Calculated properties

r2SCAN+rVV10 predicts that the 119Sn Mössbauer spectrum of Ag2InSnS4 (Pmn21) has an isomer shift against CaSnO3 or SnO2 (Sn) of 2.44 mm/s, a quadrupole splitting (Sn) of -0.19 mm/s, a field gradient Vzz (Sn) of 2.27 ×10²¹ V/m² and a field gradient's asymmetry (Sn) of 0.09.
r2SCAN gives Sr3Pd7In2 (R-3m, rhombohedral) a resistivity times mean free path along worst axis of 28.5 ×10⁻¹⁶ Ω m².